formula	space group	system	theory	electron affinity χ [eV]
rhombohedral Ba6SrZrB6O18(11-20) surface	R-3	terminated by half a layer of Ba2O2, with Ba beneath, from the bulk band edges	HSE	-1.2
orthorhombic Ca3C3Cl2(010) surface	Cmcm	terminated by half a layer of Cl, with Cl beneath, from the bulk band edges	r²SCAN	3.2